NaBaPaO4 [Imma]; r2SCAN; electron density of states mass: 3.4 m_e; effective density of conduction states at 300 K: 1.6e+20 per cm³; distance to the next conduction band: 0.21 eV; hole mass: 11 m_e; hole density of states mass: 16 m_e; effective density of valence states at 300 K: 1.6e+21 per cm³
trigonal Na₉O₂Br₃ [P-3m1, No. 164]; r2SCAN; electron density of states mass: 0.41 m_e; effective density of conduction states at 300 K: 6.6e+18 per cm³; distance to the next conduction band: 1.48 eV; hole mass: 1.3 m_e; hole density of states mass: 2.5 m_e; effective density of valence states at 300 K: 9.8e+19 per cm³
tetragonal Ca₄AsPO [I4mm, No. 107]; r2SCAN; electron density of states mass: 0.39 m_e; effective density of conduction states at 300 K: 6.1e+18 per cm³; distance to the next conduction band: 0.64 eV; hole mass: 0.85 m_e; hole density of states mass: 1.4 m_e; effective density of valence states at 300 K: 4.1e+19 per cm³
monoclinic K₂CeNpN₄ [P2/m, No. 10]; r2SCAN; electron density of states mass: 5.2 m_e; effective density of conduction states at 300 K: 3e+20 per cm³; distance to the next conduction band of its spin: 0.00 eV; hole mass: 2.9 m_e; hole density of states mass: 2.8 m_e; effective density of valence states at 300 K: 1.1e+20 per cm³
triclinic C₉H₃BCl₄F₂N₂ [P-1, No. 2]; r2SCAN+rVV10; electron density of states mass: 7.0 m_e; effective density of conduction states at 300 K: 4.6e+20 per cm³; distance to the next conduction band: 0.16 eV; hole mass: 3.5 m_e; hole density of states mass: 4.4 m_e; effective density of valence states at 300 K: 2.3e+20 per cm³
tetragonal Cs₂PtBr₄Cl₂ [I4/mmm, No. 139]; r2SCAN+rVV10; electron density of states mass: 1.0 m_e; effective density of conduction states at 300 K: 2.7e+19 per cm³; distance to the next conduction band: 0.88 eV; hole mass: 1.3 m_e; hole density of states mass: 2.7 m_e; effective density of valence states at 300 K: 1.1e+20 per cm³
C11H8BrN3O3 [P21]; r2SCAN+rVV10; electron density of states mass: 25 m_e; effective density of conduction states at 300 K: 3.1e+21 per cm³; distance to the next conduction band: 0.00 eV; hole mass: 17 m_e; hole density of states mass: 14 m_e; effective density of valence states at 300 K: 1.3e+21 per cm³
triclinic C₁₈H₃₂N₈O₂ [P-1, No. 2]; r2SCAN+rVV10; electron density of states mass: 16 m_e; effective density of conduction states at 300 K: 1.6e+21 per cm³; distance to the next conduction band: 1.50 eV; hole mass: 38 m_e; hole density of states mass: 16 m_e; effective density of valence states at 300 K: 1.5e+21 per cm³
monoclinic AgCrO₄ [C2/m, No. 12]; r2SCAN+rVV10; electron density of states mass: 7.8 m_e; effective density of conduction states at 300 K: 5.5e+20 per cm³; distance to the next conduction band of its spin: 0.00 eV; hole mass: 6.4 m_e; hole density of states mass: 5.5 m_e; effective density of valence states at 300 K: 3.2e+20 per cm³
triclinic MgMnV(PO₄)₂F₂ [P1, No. 1]; r2SCAN+U; electron density of states mass: 21 m_e; effective density of conduction states at 300 K: 2.5e+21 per cm³; distance to the next conduction band of its spin: 0.08 eV; hole mass: 4.4 m_e; hole density of states mass: 6.4 m_e; effective density of valence states at 300 K: 4.1e+20 per cm³
monoclinic Na₂AgPaTe₄ [P2/m, No. 10]; r2SCAN+rVV10; electron density of states mass: 10 m_e; effective density of conduction states at 300 K: 8.3e+20 per cm³; distance to the next conduction band: 0.05 eV; hole mass: 0.69 m_e; hole density of states mass: 2.2 m_e; effective density of valence states at 300 K: 8e+19 per cm³
monoclinic Ba₂CuF₇ [C2/c, No. 15]; r2SCAN; electron density of states mass: 32 m_e; effective density of conduction states at 300 K: 4.6e+21 per cm³; distance to the next conduction band: 0.00 eV; hole mass: 23 m_e; hole density of states mass: 18 m_e; effective density of valence states at 300 K: 1.9e+21 per cm³
monoclinic C₁₀H₈Br₂CdCl₂N₂ [P2₁/c, No. 14]; r2SCAN+rVV10; electron density of states mass: 7.0 m_e; effective density of conduction states at 300 K: 4.6e+20 per cm³; distance to the next conduction band: 0.00 eV; hole mass: 1.2 m_e; hole density of states mass: 4.8 m_e; effective density of valence states at 300 K: 2.7e+20 per cm³
monoclinic K₂PmYO₄ [P2/m, No. 10]; r2SCAN; electron density of states mass: 0.87 m_e; effective density of conduction states at 300 K: 2e+19 per cm³; distance to the next conduction band: 0.08 eV; hole mass: 2.6 m_e; hole density of states mass: 5.4 m_e; effective density of valence states at 300 K: 3.1e+20 per cm³
orthorhombic LiMgSbO₄ [Imma, No. 74]; r2SCAN; electron density of states mass: 0.41 m_e; effective density of conduction states at 300 K: 6.7e+18 per cm³; distance to the next conduction band: 1.92 eV; hole mass: 4.7 m_e; hole density of states mass: 9.4 m_e; effective density of valence states at 300 K: 7.2e+20 per cm³
trigonal TlPbVCl₆ [P312, No. 149]; r2SCAN+U+rVV10; electron density of states mass: 5.7 m_e; effective density of conduction states at 300 K: 3.4e+20 per cm³; distance to the next conduction band of its spin: 1.22 eV; distance to the conduction bottom of the other spin: 1.27 eV; hole mass: 2.7 m_e; hole density of states mass: 3.4 m_e